Calculated properties

marcasite-type OsP2 (space group Pnnm) by r2SCAN meta-GGA => calculated smallest valence-to-conduction band gap at the same k-point 1.217 eV
ordered MgHf0.5Ti0.5O3 (space group Pmm2) by GGA-PBE => formation energy -2.82 eV atom⁻¹
rocksalt RbF by PBE+D3(BJ) => formation energy -2.73 eV atom⁻¹ [experimental value: formation enthalpy = -549.3 kJ/mol (298 K)]
TiTaGe4 (space group F222), under biaxial strain of +0.5% in the (100) plane by GGA-PBE => density of electronic states g(E) within roughly 0.2 eV on either side of the Fermi level 0.351 states/eV per atom, strain-induced change in total energy 0.684 meV atom⁻¹, average in-plane stress (tensile positive) 1.475 GPa
SrMgSi (space group P4/nmm) by PET-OMAD-S (machine-learned potential) => min. optical phonon freq. at Γ (imag. as negative) 98.63 1/cm
Li2NiF4 (space group Imma) by PBE+U => formation energy -2.84 eV atom⁻¹
LuTbFe4 (space group F-43m) by GGA-PBE => density of electronic states g(E) within roughly 0.2 eV on either side of the Fermi level 0.555 states/eV per atom, spin polarisation in the vicinity of the Fermi level 1.61 %, maximum spin magnetic moment on a single atom 7.981 Bohr magnetons
Ga2AlP3 (space group P3m1), under biaxial strain of +2.4% in the (0001) plane by GFN1-xTB (tight binding) (remark: without LO-TO splitting) => highest phonon wavenumber at q = 0 (without LO–TO splitting) 398 1/cm
Au5Ga (space group R32), under biaxial strain of +1% in the (11-20) plane by GGA-PBEsol => volume per atom 16.9 Å3/atom
ordered Ba0.5Ca0.5WO4 (space group I-4), at 15 GPa by DFT-LDA => harmonic mean of the directional hole effective masses 1.652 m_0
gamma-P3N5 by PBEsol+D3(BJ) (remark: doubtful) => harmonic mean of the directional hole effective masses 1.053 m_0
Nb3ZrO8 (space group I-42m), +1.5% biaxial strain in the (110) plane, other dimensions held by GGA-PBEsol => average nearest-neighbor distance 2.009 Å, minimum first-shell distance around Nb 1.933 Å, distance from Nb to its farthest first-shell neighbor 2.059 Å
HfTa3C4 (space group Pm-3m), under biaxial strain of +3% in the (111) plane by SevenNet-0 (machine-learned potential) (remark: without LO-TO splitting) => highest phonon wavenumber at q = 0 (without LO–TO splitting) 554 1/cm
Li2Ca (space group Fd-3m) by MACE-MPA-0 (machine-learned potential) => bulk elastic modulus 12 GPa
PdAuSn8 (space group C222), under biaxial strain of +0.8% in the (010) plane by GGA-PBEsol => distance from Sn to its farthest first-shell neighbor 3.041 Å, strain component in the direction normal to (010) -0.781 %
ordered MoS1.5Se0.5 (space group P-3m1), under biaxial strain of +2% in the (0001) plane by DFT-LDA => volume per atom 18.2 Å3/atom